DFT results

[r2SCAN meta-GGA] Pd2Au7 (space group C2/m, No. 12): magnetic moment = 0.00 μB/atom